At the PBEsol ΔSCF on r2SCAN+rVV10 geometries level, a C atom (in C6H5S; bonded to H and 2 C, and to 2 Mo of the surface) of reacted PhSH (split into C6H5S (on Mo) and H (on Mo)) on bare Mo(110) surface (0.89 nm⁻² coverage) (remark: not checked against measurements; other products may be lower) shows a core-level C 1s binding-energy shift (relative to C bonded to H and 2 C in gaseous PhSH, 1.39 and 1.39 Å from its heavy neighbours, after adding the adsorbate-free surface's work function) of -0.77 eV.
According to r2SCAN ΔSCF on r2SCAN+rVV10 geometries, a C atom (bonded to H, 2 C and Hf; one of 5 alike) of intact adsorbed HfCp(NMe2)3 on p(2×2)-O/Ir(111) (0.25 ML, fcc hollow) (0.98 nm⁻² coverage) (remark: not checked against measurements) has a core-level C 1s binding-energy shift (relative to C bonded to H, 2 C and Hf in gaseous HfCp(NMe2)3, after adding the adsorbate-free surface's work function) of 0.28 eV, an initial-state part of the C 1s shift (relative to C bonded to H, 2 C and Hf in gaseous HfCp(NMe2)3, after adding the adsorbate-free surface's work function) of 1.74 eV and a final-state (screening) part of the C 1s shift (relative to C bonded to H, 2 C and Hf in gaseous HfCp(NMe2)3, after adding the adsorbate-free surface's work function) of -1.46 eV.
According to r2SCAN ΔSCF on r2SCAN+rVV10 geometries, a C atom (in C3H8N; bonded to 3 H and C) of the adsorbed product of the step Hf(NEtMe)4 → Hf(NEtMe)3* + NEtMe* on bare TiN(100) (coverage 0.86 per nm²) (remark: not checked against measurements; the product may have lower forms; the hole is probably overscreened in this small cell) has a core-level C 1s binding-energy shift (relative to C bonded to 3 H and C in gaseous Hf(NEtMe)4, after adding the adsorbate-free surface's work function) of -1.53 eV and a final-state (screening) part of the C 1s shift (relative to C bonded to 3 H and C in gaseous Hf(NEtMe)4, after adding the adsorbate-free surface's work function) of -1.99 eV.
According to r2SCAN ΔSCF on HSE06 geometries, a C atom (bonded to 3 Si at 1.88 Å; 0.0 Å from the defect's centre; 0.4 Å into the amorphous SiO2 from the interface at the Si face (0001) of 4H-SiC) at a C dangling bond (backed by three Si, a C adatom on the hollow site) (charge -1; 0.4 Å into the amorphous SiO2 from the interface at the Si face (0001) of 4H-SiC) in a stack of model 3 of a 4H-SiC slab with SiO2-covered polar surfaces (remark: atoms' shifts narrowly missed their lab check; one small model of the interface) has a core-level C 1s binding-energy shift (relative to the same atom without the defect) of -1.96 eV.
According to PBEsol ΔSCF on r2SCAN geometries, interstitial C next to interstitial C in 4H-SiC (space group P63mc) (4H polytype, charge 0, on the C site with 4 Si at 1.88 to 1.90 Å, atom: C with 2 C at 1.35 to 1.45 Å and 2 Si at 1.75 to 2.16 Å, part of the defect) (remark: such values missed their lab check) has a core-level C 1s binding-energy shift (relative to the mean over C's sites in the perfect crystal) of 0.22 eV.
At the HSE06 ΔSCF on r2SCAN+rVV10 geometries level, a C atom (bonded to 3 H and N; one of 6 alike) of intact adsorbed SiH(NMe2)3 on clean amorphous InGaZnO4 surface (0.86 nm⁻² coverage) (remark: not checked against measurements; one small patch, and a learned potential made the glass; at best metastable, as a reacted form is lower; a bond of the surface opens) shows a core-level C 1s binding-energy shift (relative to C bonded to 3 H and N in gaseous SiH(NMe2)3) of 0.37 eV.
According to r2SCAN ΔSCF on r2SCAN+rVV10 geometries, a C atom (in CH3; bonded to 3 H, and to Si of the surface) of reacted AlMe3 (split into C2H6Al (on Ge and Si) and CH3 (on Si)) on bare Si0.5Ge0.5(100), with buckled dimers (p(2×2)) (coverage 0.82 per nm²) (remark: not checked against measurements; one random arrangement of the alloy; other products may be lower) has a core-level C 1s binding-energy shift (relative to C bonded to 3 H and Al in gaseous AlMe3) of -0.61 eV, an initial-state part of the C 1s shift (relative to C bonded to 3 H and Al in gaseous AlMe3) of 1.44 eV and a final-state (screening) part of the C 1s shift (relative to C bonded to 3 H and Al in gaseous AlMe3) of -2.05 eV.
According to PBEsol ΔSCF on r2SCAN+rVV10 geometries, a C atom (in a molecule with no bond to the surface; bonded to 2 H and 2 C; one of 2 alike) of intact adsorbed tricarbonyl(1,3-cyclohexadiene)ruthenium on a-SiO2 (4.1 OH/nm²) (0.69 nm⁻² coverage) (remark: not checked against measurements; one small patch, and a learned potential made the glass; the surface is metastable, as it has a lower form) has a core-level C 1s binding-energy shift (relative to C bonded to 2 H and 2 C in gaseous Ru(chd)(CO)3) of -0.53 eV.
At the RPBE ΔSCF on r2SCAN+rVV10 geometries level, a C atom (bonded to 3 H and C; one of 2 alike) of intact adsorbed 3-hexyne on bare Ru(0001) surface (0.99 nm⁻² coverage) (remark: not checked against measurements) shows a core-level C 1s binding-energy shift (relative to C bonded to 3 H and C in gaseous hexyne, after adding the adsorbate-free surface's work function) of -1.24 eV.
According to PBEsol ΔSCF on r2SCAN+rVV10 geometries, a C atom (in C8H13HfO; bonded to 3 H and O) of the adsorbed product of the step O-H* + Hf(MeCp)2Me(OMe) → O-Hf(MeCp)Me(OMe)* + MeCpH on hydroxylated monoclinic HfO2(-111), with 2.3 terminal OH and 2.3 bridging OH per nm² (coverage 0.76 per nm²) (remark: not checked against measurements; the product may have lower forms) has a core-level C 1s binding-energy shift (relative to C bonded to 3 H and O in gaseous Hf(MeCp)2Me(OMe)) of -0.45 eV.
At the RPBE ΔSCF on r2SCAN+rVV10 geometries level, a C atom (bonded to 3 H and N; one of 2 alike) of intact adsorbed HNMe2 on clean RuAl(110) slab (1.00 nm⁻² coverage) (remark: not checked against measurements) shows a core-level C 1s binding-energy shift (relative to C bonded to 3 H and N in gaseous HNMe2, after adding the adsorbate-free surface's work function) of -0.96 eV.
At the PBEsol ΔSCF on r2SCAN+rVV10 geometries level, a C atom (bonded to 3 H and Si; one of 3 alike) of intact adsorbed SiMe3(NMe2) on hydroxylated monoclinic ZrO2(-111), with 4.5 bridging OH per nm² (coverage 0.75 per nm²) (remark: not checked against measurements; a bond of the surface opens) shows a core-level C 1s binding-energy shift (relative to C bonded to 3 H and Si in gaseous SiMe3(NMe2)) of -0.57 eV.
According to PBEsol ΔSCF on r2SCAN+rVV10 geometries, a C atom (bonded to 2 H, C and S) of intact adsorbed EtSH on bare Rh(111) surface (1.01 nm⁻² coverage) (remark: not checked against measurements; at best metastable, as a reacted form is lower) has a core-level C 1s binding-energy shift (relative to C bonded to 2 H, C and S in gaseous EtSH, after adding the adsorbate-free surface's work function) of -1.33 eV.
At the HSE06 ΔSCF on r2SCAN geometries level, Zn_Si-C_Si in diamond cubic elemental silicon (space group Fd-3m) (charge -2, atom: C with 3 Si at 1.93 Å and 1 Zn at 2.17 Å, part of the defect) (remark: such values missed their lab check; one k-point can split like atoms by about 0.3 eV) shows a core-level C 1s binding-energy shift (relative to C on Si's site at charge 0) of -1.55 eV.
According to PBEsol ΔSCF on r2SCAN+rVV10 geometries, a C atom (bonded to 3 H and C) of intact adsorbed acetic acid on clean (0001)-oriented α-Al2O3 surface (0.73 nm⁻² coverage) (remark: not checked against measurements; at best metastable, as a reacted form is lower) has a core-level C 1s binding-energy shift (relative to C bonded to 3 H and C in gaseous AcOH) of -0.43 eV.
According to r2SCAN ΔSCF, V_O-C_O in hafnium zirconate (space group Pc) (polar orthorhombic phase, Hf and Zr in alternate (001) planes, charge 0, on the O site with 2 Zr at 2.03 to 2.16 Å and 1 Hf at 2.13 Å and the O site with 2 Zr at 2.04 to 2.16 Å and 1 Hf at 2.13 Å, atom: C with 2 Zr at 2.11 to 2.18 Å, 2 Hf at 2.20 to 2.32 Å and 2 O at 2.63 to 2.67 Å, part of the defect) (remark: such values missed their lab check) has a core-level C 1s binding-energy shift (relative to C on O's site at charge -2) of 1.14 eV, an initial-state part of the C 1s shift (relative to C on O's site at charge -2) of 1.25 eV and a final-state (screening) part of the C 1s shift (relative to C on O's site at charge -2) of -0.11 eV.